DFT results

## Mo6V (0001) (space group R-3m, #166), 12.6 Å thick film
HISS results
remark: doubtful: it includes the strain energy of another functional's geometry
surface energy: 3.61 J/m²

## Ag2Au3Sr (space group P6/mmm, #191)
r2SCAN+SOC results
density of states within about 0.4 eV of the Fermi level: 0.373 states/eV per atom

## TiZr3S8 (space group R-3m, #166), two-dimensional (2D) nanosheet, 2 ML
HSE12s results
calculated band gap: 1.48 eV

## SnCdEu (10-10) (space group P63mc, #186), 16.9 Å thick film
PBEsol results
spin polarisation near the Fermi level: 88.76 %
largest spin moment on one atom: 6.923 μB